Simulation summary

- cubic gallium(III) arsenide, O-for-As substitution (O(As)), charge 0, spin 1/2, about C3v symmetry, nucleus: As with 4 Ga at 2.45 to 2.46 Å, 6.21 Å from the atom with the most spin, mean of 3 alike: r²SCAN on HSE06 geometries (remark: this charge is never the stable one) arsenic-75 quadrupolar coupling constant C_Q -1.64 MHz, ∫(ρ↑ − ρ↓) dV over the atom's Voronoi cell 0.018 electrons